Calculated properties

amorphous HfO2 surface with an OH density of 6.7 nm⁻², reaction HfCl4 → HfCl3* + Cl* at a full inhibitor layer of benzoic acid (bound by PhCOOH + OH* → C7H5O2* + H2O; 5.0 per nm²), less one molecule per cell,, 1.19 nm² cell
functional: rev-vdW-DF2//r²SCAN+rVV10
remark: not checked against measurements; one patch of a glass that a learned potential made
reaction energy (from the separated reactants to the adsorbed products): -0.27 eV

amorphous SiO2 surface with an OH density of 4.1 nm⁻², reaction O-H* + Ir(MeCp)(chd) → O-Ir(chd)* + MeCpH (Ir(MeCp)(chd) = (1,3-cyclohexadiene)(methylcyclopentadienyl)iridium) at a full inhibitor layer of (dimethylamino)trimethylsilane (bound by SiMe3(NMe2) + H* → SiC3H9* + C2H7N; 2.8 per nm²), 1.45 nm² cell
functional: ωB97M-V//r²SCAN+rVV10
remark: not checked against measurements; from a constrained structure, not a true saddle; one patch of a glass that a learned potential made; the slab has a lower form
transition-state energy (relative to the separated reactants): 3.29 eV
activation barrier (from the adsorbed state): 4.05 eV
shift of the transition-state energy by the inhibitor (inhibited less uninhibited surface, each at its best site): 2.29 eV

bare W(110), reaction W(CO)6 → W(CO)5* + CO* at a full inhibitor layer of (dimethylamino)trimethylsilane (bound by SiMe3(NMe2) → SiC5H14N* + ½ H2; 2.0 per nm²), 1.48 nm² cell
functional: r²SCAN+rVV10
remark: not checked against measurements; the inhibitors move aside, over an unknown barrier
reaction energy (from the separated reactants to the adsorbed products): -4.22 eV

clean Ru(0001), reaction [C4H7O2]* + Ru(tmm)(CO)3 → [C4H7O2]Ru(tmm)(CO)2* + CO (Ru(tmm)(CO)3 = tricarbonyl(trimethylenemethane)ruthenium) at a full inhibitor layer of butanoic acid (bound by nPrCOOH → C4H7O2* + ½ H2; 6.3 per nm²), less one molecule per cell,, 1.57 nm² cell, gas at 10 Pa
functional: transition-state theory on r²SCAN+rVV10
remark: not checked against measurements; from a constrained structure, not a true saddle; the final products' energy is unknown; with estimated vibrations
log10 of the net rate per site in s⁻¹, ignoring competing reactions (150 °C): -60.5
log10 of the net rate per site in s⁻¹, ignoring competing reactions (250 °C): -49.2
log10 of the net rate per site in s⁻¹, ignoring competing reactions (350 °C): -41.4